Calculated properties

C54 TiSi2, -3.6% biaxial strain in the (001) plane
functional: r²SCAN
longest Ti bond length in the first coordination shell: 2.678 Å
out-of-plane strain ε_⊥ for the (001) orientation: 0.892 %